Calculated properties

formula	space group	system	method	calculated band gap [eV]
Cu5FeAlRh5O13	P3m1	-	r²SCAN+U	0.7
Al2 Ba2 O7	C2, monoclinic	NM calculation	r²SCAN	3.9